{"formula": "(111)-oriented aluminum with 4.8 × 10¹⁴ fluorine atoms/cm² added to its bare surface", "case": "recoil ejection of AlF from the surface, kick along the outward normal to the group AlF as a whole with ligands that it shared with its neighbours, which has 8 Al-Al and 1 F-Al bonds to the surface and whose Al lies 4.36 Å below the highest atom, 0.83 nm² cell at 0 K", "xc": "r²SCAN molecular dynamics", "remark": "not checked against measurements", "estimated outward kinetic energy of the ejected AlF after a recoil of 5.486 eV [eV]": 0.18, "estimated outward kinetic energy of the ejected AlF after a recoil of 5.788 eV [eV]": 0.10, "estimated outward kinetic energy of the ejected AlF after a recoil of 6.106 eV [eV]": 0.18, "estimated outward kinetic energy of the ejected AlF after a recoil of 6.47 eV [eV]": 0.49, "estimated outward kinetic energy of the ejected AlF after a recoil of 7.439 eV [eV]": 1.44}